{"formula": "Sn3Si3Ge10", "sg": "Imm2", "xc": "PBEsol", "remark": "doubtful: it includes the strain energy of another functional's geometry", "formation energy referenced to the Amm2 phases of Sn3Ge5 and Si3Ge5 [meV/atom]": 16.31}